With r2SCAN, we obtain for Pt₅CdSb [P4/mmm] an interband contribution to ε2 at 3 eV of 11 and an interband contribution to ε2 at 5 eV of 5.5.